Computed values

Within r2SCAN, Al-site Ir in 211 MAX phase Ti2AlC (12.5% Ir) is found to have a DOS within ~0.4 eV of E_F of 0.496 states/eV per atom. Within r2SCAN, Ge substituting for Sn (10-fold site) in Au7In6Sn2 (space group R3) (1 in 4) is found to have a DOS within ~0.4 eV of E_F of 0.357 states/eV per atom. Within BLYP, the (010) IrCo2Cu2Al5 surface (space group C2/m) (4.0 Å film) is found to have a DOS within ~0.2 eV of E_F of 0.530 states/eV per atom. Within GFN1-xTB (tight binding), a neutral Nb-on-Mo antisite in NbMoSe4 (space group R3m) (24-atom cell) (remark: doubtful: it relaxed to a cell whose proportions differ from the given one's by over 8%) is found to have a DOS within ~0.4 eV of E_F of 0.850 states/eV per atom. Within r2SCAN, Sc2V3O8 (space group C2/m) is found to have a mean atomic volume of 10.9 Å³ per atom. A neutral O interstitial defect in Ta3Mo2 (space group P4/mmm) (40-atom cell, Ta-rich) was studied in r2SCAN+D3(BJ), where its defect formation energy equals -3.17 eV. Au8Ag (space group I4/mmm) was studied in r2SCAN, where its mean atomic volume equals 17.5 Å³ per atom. the (010) MoCS surface (space group Cmc2_1) (20.2 Å film) was studied in LDA, where its DOS within ~0.2 eV of E_F equals 0.414 states/eV per atom. barium orthogermanate (Ba2GeO4) (space group I4/mmm) was studied in WC (remark: doubtful: it includes the strain energy of another functional's geometry), where its formation energy equals -2.50 eV per atom. Within PBEsol, RuIr3 (space group P6_3/mmc) is found to have a mean atomic volume of 13.9 Å³ per atom. Within HSE06, Cd2ZnSe3 (space group P3m1) is found to have a unit-cell edge length a of 4.233 Å, a lattice parameter c of 10.44 Å, a density of 5.403 g/cm^3, an avg. NN distance r_NN of 2.562 Å and a minimum interatomic distance of 2.463 Å. Within LDA, SrCaCu4O6 (space group Pmm2) is found to have a DOS within ~0.4 eV of E_F of 0.295 states/eV per atom. A (10-10) thin film of MgRh2 (about 13 Å thick, with Cd for the outermost Mg) was studied in vdW-DF-C09, where its DOS within ~0.2 eV of E_F equals 0.919 states/eV per atom. Within HSE12s, the (100) Mg4Zr5 surface (space group I4/mmm) (4.7 Å film) (remark: doubtful: it includes the strain energy of another functional's geometry) is found to have a specific surface energy of 1.52 J/m2. Within PBEsol, N-site F in Al6C3N2 (space group R-3m) (1 in 8) is found to have an energy of substitution of 0.13 eV. Within PBEsol, a neutral Sb monovacancy in Mg2Pt5Sb (space group Pbam) (32-atom cell) is found to have a DOS within ~0.4 eV of E_F of 0.328 states/eV per atom.